Calculated properties

Q: What does PW91 give for La2MgZn intermetallic in P4/mmm?
A: The density of states within about 0.4 eV of the Fermi energy is 1.010 states/eV per atom.

Task: estimate the DFT-PBEsol result for O substituting for C (next to 6 Ta) in TaNbCN in P3m1 (1 in 8).
Answer: density of states within about 0.4 eV of the Fermi energy 0.385 states/eV per atom

Task: estimate the optB88-vdW result for the calcium zinc copper oxide CaZnCu4O6 in Pmm2.
Answer: density of states within about 0.4 eV of the Fermi energy 0.339 states/eV per atom and CaCu2O3–ZnCu2O3 mixing energy (Pmmn endmembers as reference) 6.000 meV/atom

Task: estimate the DFT (LDA) result for the neutral S vacancy (site 2 of 8) in molybdenum rhenium tin sulfide MoReSn2S8 in P3m1 (36-atom supercell).
Answer: density of states within about 0.4 eV of the Fermi energy 0.347 states/eV per atom

Q: What does DFT-PBEsol give for a neutral C interstitial in LiCoAs in P4/nmm (24-atom cell)?
A: The density of states within about 0.4 eV of the Fermi energy is 0.586 states/eV per atom, the spin polarization near E_F is 3.41 %, the net spin magnetization integrated over the cell is 0.650 Bohr magnetons and the largest local magnetic moment (spin contribution) is 0.121 Bohr magnetons.

Task: estimate the DFT-PBEsol result for a neutral interstitial C atom in Pd (27-atom supercell) (remark: doubtful).
Answer: density of states within about 0.4 eV of the Fermi energy 1.384 states/eV per atom

Q: What does DFT (LDA) give for vanadium-site Ti in SbVSe4 in P-6m2 (1 out of 4)?
A: The density of states within about 0.4 eV of the Fermi energy is 0.590 states/eV per atom, the spin polarization near E_F is 1.26 %, the net spin magnetization integrated over the cell is 3.321 Bohr magnetons and the largest local magnetic moment (spin contribution) is 0.941 Bohr magnetons.

Task: estimate the DFT (LDA) result for Ga3Al2AsSb4 in Cm (remark: doubtful).
Answer: density of states within about 0.4 eV of the Fermi energy 0.033 states/eV per atom

Task: estimate the DFT-PBEsol result for a neutral Ga-on-Al antisite (4-fold site) in Ga2Al2N3As in P3m1 (32-atom cell).
Answer: density of states within about 0.4 eV of the Fermi energy 0.167 states/eV per atom

Q: What does DFT-PBEsol give for Ta-site Hf (site 2 of 2) in tantalum niobium carbide Ta3Nb2C5 in C2/m (Hf doping level: 16.7%)?
A: The density of states within about 0.4 eV of the Fermi energy is 0.326 states/eV per atom.

Task: estimate the DFT (LDA) result for In in I4/mmm.
Answer: density of states within about 0.4 eV of the Fermi energy 0.438 states/eV per atom

Task: estimate the DFT-PBE result for Ni substituting for Co (site 1 of 3) in Co5Pd2 in R-3m (5% Ni).
Answer: density of states within about 0.4 eV of the Fermi energy 1.082 states/eV per atom, spin polarization near E_F -68.51 %, net spin magnetization integrated over the cell 36.19 Bohr magnetons and largest local magnetic moment (spin contribution) 1.858 Bohr magnetons

Q: What does DFT-PBE give for the hafnium titanium vanadium oxide HfTiV2O8 in P1?
A: The density of states within about 0.4 eV of the Fermi energy is 0.323 states/eV per atom, the spin polarization near E_F is 96.05 % and the largest local magnetic moment (spin contribution) is 0.986 Bohr magnetons.

Q: What does DFT-PBEsol give for Ti5Ga4 intermetallic in P6_3/mcm?
A: The density of states within about 0.4 eV of the Fermi energy is 1.055 states/eV per atom.

Q: What does DFT-PBE give for CoTc intermetallic in P4/mmm?
A: The density of states within about 0.4 eV of the Fermi energy is 1.270 states/eV per atom, the direction-averaged Drude plasma frequency is 7.039 eV, the ħω_p,ab is 7.429 eV, the Drude plasma energy ħω_p along the c axis is 6.186 eV, the orientationally averaged ρλ figure of merit is 4.794 10⁻¹⁶ Ω m² and the ρλ figure of merit for basal-plane transport is 4.417 10⁻¹⁶ Ω m².

Q: What does DFT-PBE give for In-site Pb (next to 4 Sb) in In4BAs2Sb3 in Cm (1 out of 12)?
A: The density of states within about 0.4 eV of the Fermi energy is 0.163 states/eV per atom.